{"formula": "Ba₃Sn₂TiO₉", "sg": "P4/mmm, #123", "xc": "HSE06 hybrid DFT", "calculated band gap [eV]": 3.03}
{"formula": "MgIn₃", "sg": "I4/mmm, #139", "xc": "DFT (PBE)", "volume [Å³/atom]": 25.5}
{"formula": "InAu₂Sb₃", "sg": "Imm2, #44", "case": "in the unit cell of InGa₂Sb₃", "xc": "DFT (PBE)", "mean distance to the nearest neighbour [Å]": 2.711, "mean distance from the Au site to its 4 nearest neighbours [Å]": 2.687}
{"formula": "hafnium zirconate", "sg": "P4̄m2, #115", "case": "under 6 GPa", "xc": "rev-vdW-DF2", "remark": "doubtful", "hole mass (harmonic mean over directions) [m_e]": 1.649}